We ran HISS on Ti5Ga [Cmmm] (+1% uniaxial strain along [001]) and found that its DOS near E_F (about ±0.2 eV) is 0.858 states/eV per atom.
We ran DFT-r2SCAN on ordered Sc2Hf0.5Ti0.5In3 [I4/mmm] (+2.25% (001) biaxial strain, out-of-plane dimension fixed) and found that its lowest zone-centre optic mode frequency (negative when imaginary) is 62.72 cm^-1.
We ran rVV10 on AuPS2 [Cm] and found that its lowest zone-centre optic mode frequency (negative when imaginary) is 84.18 cm^-1.
We ran DFT-PBEsol on Tl2Pb2S3 [C2/m] and found that its E_form is -0.44 eV atom⁻¹.
We ran DFT-r2SCAN on BaSrZn4 [P6/mmm] and found that its crystal density is 5.076 g/cm^3, its mean NN distance is 2.907 angstrom, its unit-cell edge length a is 4.578 angstrom, its length of lattice vector c is 8.769 angstrom and its avg. NN distance at the Zn site (3 neighbors) is 2.643 angstrom.
When La2CuO2 [I4/mmm] is calculated with DFT-HSE06, the lowest zone-centre optic mode frequency (negative when imaginary) is 62.09 cm^-1.
We ran DFT-HSE06 on wurtzite ZnO [P63mc] (-1.2% biaxial strain in the (10-10) plane) and found that its calculated smallest direct gap is 2.516 eV, its ΔE vs. the undeformed cell is 2.111 meV per atom and its average in-plane stress (σ_xx + σ_yy)/2 (tensile > 0) is -2.365 GPa. In experiments on unstrained ZnO (wurtzite, P63mc), the band gap is 3.37 eV.
We ran DFT-r2SCAN on Cu2CdSnSe3Te [Cm] (-1.5% biaxial strain in the (010) plane) and found that its longest Sn bond length in the first coordination shell is 2.748 angstrom and its perpendicular strain ε_⊥ along the (010) normal is 1.362 %.
We ran mTASK on NaBaAgSnS4 [I-4] and found that its CBM effective mass is 0.76 m₀.
When SrCaSn3O8 [Cm] is calculated with DFT-PBEsol, the CBM effective mass is 0.35 m₀.
When Al6P3AsSb2 [P3m1] (ε_[0001] = +1%, uniaxial) is calculated with DFT-r2SCAN, the V/N is 23.8 Å³ per atom.
We ran DFT-PBEsol on Sc6CuAuIn4 [I4/mmm] (remark: without LO-TO splitting) and found that its ω_max(Γ) is 249 cm^-1.